compound & symmetry & system & functional & remark & surface energy [J/m²] \\
\hline
LaAg3Al & I4mm & (100) surface, 4.3 Å film & PET-OMAD-S (machine-learned potential) & - & 0.97 \\
ZnRhIrSi & No. 216 & (1 1 0) slab, 6.3 Å film & HSEsol & doubtful: it includes the strain energy of another functional's geometry & 1.76 \\
PtSnO4 & No. 65 & (1 0 0) slab, 13.1 Å film & GGA-PBEsol & - & 1.56 \\
MoTiSi & No. 62 & (0 0 1) slab, 8.0 Å film & r²SCAN & - & 2.53 \\